We ran LAK ΔSCF on r2SCAN geometries on a Ga atom (neighbours O at 1.83, 1.86, 1.89 and 1.91 Å; nearest metal Ga at 2.84 Å) in amorphous InGaZnO4 generated with a cooling rate of 270 K/ps (pristine, quenched model 7) (remark: not checked against measurements; a learned potential made the glass) and found that its core-level Ga 2p binding-energy shift (relative to its element's mean in the defect-free film) is 0.61 eV.